Simulation summary

1. otherwise H-covered Si(110), reaction Ge2H5* + H* → GeH2* + GeH4(g) (elimination from an adsorbed fragment; the group's GeH3 leaves with the other site's H, and its Ge atom bonds to that site) at two bonded surface atoms (Si-Ge2H5 and Si-H), 1.25 nm² cell: HSE06-D3(BJ)//r²SCAN+rVV10 with a ωB97M-V cluster correction (remark: not checked against measurements; a higher saddle may lie on the way; the saddle covers only part of the step) activation barrier 2.90 eV, reverse barrier (from the adsorbed products) 1.11 eV
2. H-terminated Si0.5Ge0.5(100)-(2×1) with one H per dimer atom, etch step (*Si)SiH3 → *SiH + SiH2(g) (SiH2 leaving; once the site has reacted with 2 H2), reacting Si with initial Si–H 1.48, 1.49, 1.49 Å and Si–Si 2.35 Å, 1.48 Å and 2.35 Å bonds cleaved, 1.22 nm² supercell: HSE06-D3(BJ)//r²SCAN+rVV10 with a ωB97M-V cluster correction (remark: r2SCAN+rVV10 missed its lab check on barriers; a lower path may exist; may include the relief of strain in an etched pit; no saddle was found; one random arrangement of the alloy) activation barrier 2.59 eV